When YAlN₂ (yttrium aluminum nitride) (P3m1) (-2% biaxial strain in the (0001) plane) is calculated with DFT (LDA), the orientationally averaged effective hole mass (harmonic average) is 1.104 m_e, the total energy per atom referenced to zero strain is 6.472 meV per atom and the average in-plane stress (σxx + σyy)/2 (tensile > 0) is -3.780 GPa.
We ran DFT-PBEsol on ordered In₀.₅Sc₀.₅N (P3m1) (remark: doubtful) and found that its orientationally averaged effective hole mass (harmonic average) is 0.577 m_e.
We ran LAK on ceria (CeO₂) (-1% uniaxial strain along [111]) (remark: doubtful) and found that its orientationally averaged effective hole mass (harmonic average) is 1.490 m_e.
When AlBAs2 (P-4m2) (+2% biaxial strain in the (001) plane, other dimensions held) is calculated with DFT-PBEsol, the orientationally averaged effective hole mass (harmonic average) is 0.206 m_e, the total energy per atom referenced to zero strain is 9.005 meV per atom and the average in-plane stress (σxx + σyy)/2 (tensile > 0) is 3.905 GPa.
When ScInAlN₃ (scandium indium aluminum nitride) (P3m1) is calculated with DFT-PBE, the orientationally averaged effective hole mass (harmonic average) is 0.696 m_e, the isotropic shear modulus μ (Hill approximation) is 115.7 GPa, the Young's modulus (Voigt–Reuss–Hill average) is 289.9 GPa, the elastic tensor component C11 is 374.7 GPa and the elastic tensor component C12 is 126.2 GPa.
We ran DFT-PBEsol on ordered In₀.₅Al₀.₅P (P4̄m2) and found that its orientationally averaged effective hole mass (harmonic average) is 0.245 m_e, its isotropic shear modulus μ (Hill approximation) is 38.00 GPa, its Young's modulus (Voigt–Reuss–Hill average) is 97.79 GPa, its elastic tensor component C11 is 136.0 GPa and its elastic tensor component C12 is 35.68 GPa.
We ran DFT-PBEsol on ZrSiC₂ (R3m) (+2.25% uniaxial strain along [0001]) and found that its orientationally averaged effective hole mass (harmonic average) is 0.757 m_e, its elastic tensor component C11 is 287.8 GPa, its elastic tensor component C12 is 88.47 GPa, its elastic tensor component C13 is 80.00 GPa and its elastic tensor component C33 is 341.0 GPa.
We ran rSCAN on half-Heusler TiPtGe (F4̄3m) and found that its orientationally averaged effective hole mass (harmonic average) is 0.623 m_e.
When ordered Na₀.₂₅Li₀.₇₅Br (Pm3̄m) is calculated with PW91 (remark: doubtful), the orientationally averaged effective hole mass (harmonic average) is 0.896 m_e.
We ran revPBE+D3(BJ) on CaAlSiH (P3m1) (-3% biaxial strain in the (0001) plane) and found that its orientationally averaged effective hole mass (harmonic average) is 0.293 m_e, its total energy per atom referenced to zero strain is 19.25 meV per atom and its average in-plane stress (σxx + σyy)/2 (tensile > 0) is -6.567 GPa.
When ordered Ge₀.₅Si₀.₅C (P6̄m2) is calculated with PBE+D3(BJ), the orientationally averaged effective hole mass (harmonic average) is 0.528 m_e, the isotropic shear modulus μ (Hill approximation) is 54.53 GPa, the Young's modulus (Voigt–Reuss–Hill average) is 135.5 GPa, the elastic tensor component C11 is 478.8 GPa and the elastic tensor component C12 is 159.2 GPa.
In experiments on CdSe (P63mc) at ambient pressure, the hole mass is 0.6 m_e (density-of-states). We ran DFT-PBEsol on wurtzite CdSe (P6₃mc) (at 1 GPa) and found that its orientationally averaged effective hole mass (harmonic average) is 0.170 m_e.
We ran DFT-r2SCAN on HfSiC₂ (R3m) (+2.4% biaxial strain in the (0001) plane, other dimensions held) (remark: doubtful) and found that its orientationally averaged effective hole mass (harmonic average) is 1.087 m_e.
In experiments on unstrained AlSb (F-43m), the hole mass is 0.4 m_e (mean value). When AlSb (F-43m) (+1.5% uniaxial strain along [111]) is calculated with PBE+D3(BJ), the orientationally averaged effective hole mass (harmonic average) is 0.180 m_e.
When LiNbO₂ (lithium niobium oxide) (P6₃/mmc) is calculated with optB86b-vdW, the orientationally averaged effective hole mass (harmonic average) is 0.643 m_e.
We ran DFT (LDA) on Sr₂PBr (R3̄m) and found that its orientationally averaged effective hole mass (harmonic average) is 0.644 m_e.
When ordered Mg₀.₅Zn₀.₅O (P3m1) (+1.5% uniaxial strain along [0001]) is calculated with DFT-PBEsol (remark: doubtful), the orientationally averaged effective hole mass (harmonic average) is 0.748 m_e.
When Ga2AlN3 (P3m1) (+1% biaxial strain in the (0001) plane) is calculated with DFT-PBEsol, the orientationally averaged effective hole mass (harmonic average) is 0.440 m_e, the isotropic shear modulus μ (Hill approximation) is 108.5 GPa, the Young's modulus (Voigt–Reuss–Hill average) is 271.2 GPa, the elastic tensor component C11 is 355.8 GPa and the elastic tensor component C12 is 104.5 GPa.
When tetragonal PbTiO₃ (at 10 GPa) is calculated with GLLB-SC, the orientationally averaged effective hole mass (harmonic average) is 0.499 m_e.
We ran WC on TiSiC₂ (P3m1) and found that its orientationally averaged effective hole mass (harmonic average) is 0.311 m_e.
When unstrained ZnSe (F-43m) is measured, the hole mass is 0.6 m_e (density-of-states). We ran DFT-PBEsol on zinc-blende ZnSe (F4̄3m) (-0.75% biaxial strain in the (001) plane) and found that its orientationally averaged effective hole mass (harmonic average) is 0.218 m_e, its total energy per atom referenced to zero strain is 0.725 meV per atom and its average in-plane stress (σxx + σyy)/2 (tensile > 0) is -0.608 GPa.
When cubic BaF2 (Fm-3m) is calculated with DFT-PBEsol (remark: doubtful), the orientationally averaged effective hole mass (harmonic average) is 3.600 m_e.
We ran DFT-PBE on ordered Sc₀.₅Al₀.₅N (R3m) (remark: doubtful) and found that its orientationally averaged effective hole mass (harmonic average) is 2.326 m_e.
As measured, ZnS (F-43m) at ambient pressure has a Young's modulus of 74.5 GPa (Cleartran). As measured, ZnS (cubic, F-43m) at ambient pressure has a C11 of 102 GPa. As measured, ZnS (sphalerite, F-43m) at ambient pressure has a shear modulus of 31.5 GPa (298 K, isotropic average). As measured, ZnS (zinc blende, F-43m) at ambient pressure has a C12 of 62.7 GPa. As measured, ZnS (zincblende, F-43m) at ambient pressure has a hole mass of 0.59 m_e (300 K). When zinc-blende ZnS (F-43m) (at 5 GPa) is calculated with DFT-PBEsol, the orientationally averaged effective hole mass (harmonic average) is 0.360 m_e, the isotropic shear modulus μ (Hill approximation) is 33.52 GPa, the Young's modulus (Voigt–Reuss–Hill average) is 90.60 GPa, the elastic tensor component C11 is 127.5 GPa and the elastic tensor component C12 is 88.53 GPa.
Measurements on unstrained ZnO (wurtzite, P63mc) find a hole mass of 0.59 m_e (single value). We ran DFT-r2SCAN on wurtzite ZnO (P63mc) (+3.6% biaxial strain in the (0001) plane) and found that its orientationally averaged effective hole mass (harmonic average) is 0.539 m_e.
When Ga₂AlP₂As (P3m1) is calculated with r2SCAN+rVV10, the orientationally averaged effective hole mass (harmonic average) is 0.252 m_e.
We ran DFT-r2SCAN on calcite-type ScBO₃ and found that its orientationally averaged effective hole mass (harmonic average) is 1.744 m_e.
When calcite-type MgCO₃ (+1% biaxial strain in the (0001) plane) is calculated with PBE+D4, the orientationally averaged effective hole mass (harmonic average) is 3.129 m_e, the total energy per atom referenced to zero strain is 1.634 meV per atom and the average in-plane stress (σxx + σyy)/2 (tensile > 0) is 2.626 GPa.
When YGaN₂ (yttrium gallium nitride) (P3m1) is calculated with DFT-PBE (remark: doubtful), the orientationally averaged effective hole mass (harmonic average) is 1.738 m_e.
We ran DFT-PBEsol on Ga₂AlSb₃ (gallium aluminum antimonide) (I4̄m2) and found that its orientationally averaged effective hole mass (harmonic average) is 0.064 m_e.
We ran DFT-r2SCAN on zinc-blende AlP (F4̄3m) and found that its orientationally averaged effective hole mass (harmonic average) is 0.363 m_e.
When cubic BAs (+1.5% biaxial strain in the (001) plane) is calculated with DFT-r2SCAN, the orientationally averaged effective hole mass (harmonic average) is 0.210 m_e, the total energy per atom referenced to zero strain is 5.747 meV per atom and the average in-plane stress (σxx + σyy)/2 (tensile > 0) is 4.649 GPa.